Calculated properties

- Au1 La1 Y1 (space group Pnma): DFT (r2SCAN) mean atomic volume 28.6 Å3/atom
- Te2 Tl1 Y1 (space group R3m): r2SCAN+rVV10 ρ 6.61 g/cc, energy relative to competing phases 21 meV per atom, cohesive energy per atom 4.15 eV per atom [observed: Te2 Tl1 Y1 (α-NaFeO2 type, R-3m): density 6.49 g/cm³ (X-ray density)]
- Br6 Ca2 Pb1 (space group P-31m): r2SCAN+rVV10 formation energy from the elements -1.86 eV per atom
- As1 Sn1 Sr1 (space group P4/nmm): DFT (r2SCAN) total magnetic moment per atom 0.00 μB per atom